Computed values

Within r²SCAN on HSE06 geometries, Hf on Y's site next to N on O's site in cubic Y2O3 (space group Ia-3) (charge +1, spin 1/2, on the Y site with 6 O at a mean 2.28 Å, about C1 symmetry, nucleus: Y with 5 O at 2.21 to 2.31 Å and 1 N at 2.50 Å, 2.5 Å from the atom with the most spin) is found to have a local spin population from Voronoi analysis of 0.028 electrons. Within r²SCAN molecular dynamics, the recoil ejection of HfS from the surface of monoclinic HfO2(-111), initially bare, with O replaced by S at 5.3 per nm² (kick along the outward normal to the group HfS as a whole with ligands that it shared with its neighbours, which has 3 Hf-O, 2 Hf-S and 1 S-Hf bonds to the surface and whose Hf lies 1.44 Å below the highest atom, 1.31 nm² cell at 0 K, one trajectory after a recoil of 19.02 eV, the departing fragment being the kicked atoms with any ligands that hung on them, less any that have broken away) (remark: may be off, as the trajectory didn't conserve energy well) is found to have a KE_⊥ of the departing fragment at 13.92 fs of 17.11 eV, a KE_⊥ of the departing fragment at 25.35 fs of 14.85 eV, a KE_⊥ of the departing fragment at 39.99 fs of 12.64 eV, a KE_⊥ of the departing fragment at 56.08 fs of 10.73 eV, a KE_⊥ of the departing fragment at 72.29 fs of 9.05 eV and a KE_⊥ of the departing fragment at 90.06 fs of 7.37 eV. Zn on Zr's site in monoclinic ZrO2 (space group P21/c) (net spin 2 μB at charge +2 and 1 μB at charge +1) was studied in DFT-HSE06 (remark: the same atoms are lower as another defect; one charge is never the lowest (negative U); such values missed their lab check), where its effective phonon frequency ħΩ for charge state +2 in the +2/+1 configuration coordinate diagram equals 27 meV, its Franck–Condon relaxation energy in charge state +1 after a vertical transition from charge state +2 equals 1.37 eV, its S (q = +1, from the q = +2 geometry) equals 39, its effective phonon frequency ħΩ for charge state +1 in the +2/+1 configuration coordinate diagram equals 31 meV and its emission bandwidth at 0 K for electron capture by a center of charge +2 equals 0.51 eV. Within r²SCAN+rVV10//rev-vdW-DF2, the reaction CCHCHCC* → CHCHC* + C2* on Sc/Si-terminated ScSi(010) (axes c < a < b) (remark: the same calculation in rev-vdW-DF2 missed its lab check) is found to have a transition-state energy relative to the adsorbed reactant of 0.96 eV. Within RPBE-D3//r²SCAN+rVV10, Hf(NEtMe)4 adsorbed on Ge(100)-(2×1), with one OH and one H on each dimer, and every OH on the same side of the row (coverage 0.39 per nm², reacted: HfC12H33N4 (with H from the surface, on O)) (remark: not checked against measurements; other products may be lower) is found to have an E_ads for reactive adsorption from the gas phase (negative if exothermic) of -2.18 eV. a S monomer on W(110) was studied in DFT-PBEsol (remark: the same calculation in r2SCAN+rVV10 missed its lab check on barriers), where its hopping diffusion barrier E_hop along the lowest-barrier direction equals 0.697 eV. Interstitial bromine in zinc oxide (in the lowest form on its migration path) was studied in DFT-PBEsol (remark: a rival form or path lies close; not checked against measurements), where its relaxation volume in charge state -1 with the Fermi level at the valence band maximum equals 23.1 Å3 and its relaxation volume in charge state -1 with the Fermi level at the conduction band minimum equals 21.6 Å3. Within r²SCAN on HSE06 geometries, oxygen incorporated on the nitrogen sublattice adjacent to lithium incorporated on the aluminum sublattice in aluminum nitride (charge 0, spin 1/2, about Cs symmetry, nucleus: Li with 3 N at 1.92 to 2.35 Å and 1 O at 2.03 Å, part of the defect, 2.35 Å from the atom with the most spin) is found to have an isotropic HFCC of ⁷Li of -9.00 MHz, a ⁷Li dipolar hyperfine coupling T (A∥ = a_iso + 2T) of 2.34 MHz and a local spin population from Voronoi analysis of 0.021 electrons. An O atom (bonded to 3 Al at 1.76 to 1.90 Å; 2.8 Å from the defect's centre; 2.7 Å into the amorphous Al2O3 from the interface) at an O vacancy (charge +2; 4.2 Å into the amorphous Al2O3 from the interface) in a stack of a-ZrO2/a-Al2O3 stack was studied in HSE06 ΔSCF (remark: atoms' shifts narrowly missed their lab check; one small model of the interface; includes a wider rearrangement of the stack), where its O 1s BE shift vs. the same atom without the defect equals 0.95 eV. Within r²SCAN on HSE06 geometries, zinc incorporated on the boron sublattice in cubic boron nitride (charge 0, spin 1/2, about C3v symmetry, nucleus: B with 4 N at 1.50 to 1.58 Å, 3.19 Å from the atom with the most spin, mean of 6 alike) (remark: the sign means little, as η is near 1) is found to have a ¹¹B quadrupolar coupling constant CQ of -0.48 MHz. Within B2GP-PLYP-D3(BJ)//ωB97X-D3(BJ), gaseous Sn(MeCp)2 (name: bis(methylcyclopentadienyl)tin) (remark: not checked against measurements) is found to have a vertical ionization energy of 7.52 eV, an adiabatic ionization energy (AIE) including structural rearrangement of the cation of 7.01 eV, an EA (adiabatic, to the rearranged anion) of 0.26 eV and a VDE of the anion after isomerisation of 1.36 eV. the wet-etch step in which aqueous H2F3⁻ breaks the Si-O bond of the SiO2 cluster model Si(OSiH3)(OH)F-OSiH3 (3 further explicit waters, etchant at 1 mol/L, associative path) was studied in ωB97M-V/C-PCM//B3LYP-D4 (remark: this method missed its lab check), where its G_rel of the reactant complex (RC) at 25 °C, with the infinitely separated reactants set to zero equals 21.8 kJ mol⁻¹, its ΔG‡(TS1) vs. separated reactants (Si–F formation, 25 °C) equals 39.5 kJ mol⁻¹, its Gibbs energy change from the separated reactants to the first intermediate (adduct) at 25 °C equals 25.5 kJ mol⁻¹, its ΔG(separated reactants → adduct Int2) at 25 °C equals 38.9 kJ mol⁻¹, its relative Gibbs energy of TS3 (Si-O scission, 25 °C, separated reactants = 0) equals 40.1 kJ mol⁻¹ and its relative Gibbs energy of the post-reaction complex (25 °C, separated reactants as zero) equals 6.2 kJ mol⁻¹.